DFT results

Calculations on a 180° wall with an (100) wall plane in the polar o-phase (Pca2_1) of Hf0.5Zr0.5O2 (with the tetragonal pattern reversed and the polar layers shifted by half a cell, cations ordered in planes that alternate along c) with DFT-r2SCAN (remark: not checked against measurements) yield a change in polarization across the wall (with oxygen staying in its cation tetrahedron) of 103.7 μC/cm².